GGA-PBEsol predicts that chalcopyrite LiInTe2 ((110) biaxial strain, ε = +2.4%) has a total energy per atom referenced to zero strain of 5.173 meV/atom and a mean in-plane stress σ∥ (positive = tensile) of 1.068 GPa.
r²SCAN predicts that AlBPSb (P3m1) (-1% biaxial strain in the (0001) plane) has a total energy per atom referenced to zero strain of 2.919 meV/atom and a mean in-plane stress σ∥ (positive = tensile) of -2.400 GPa.
GFN1-xTB (tight binding) gives rhombohedral ordered Ge0.25Si0.75 (R3m) ((0001) biaxial strain, ε = +0.8%) a total energy per atom referenced to zero strain of 1.499 meV/atom and a mean in-plane stress σ∥ (positive = tensile) of 1.322 GPa.
r²SCAN predicts that CsRb2NbSe3Te (Cm) (+3% uniaxial strain along [010]) has a total energy per atom referenced to zero strain of 1.485 meV/atom and a σ (uniaxial, tension positive) of 0.371 GPa.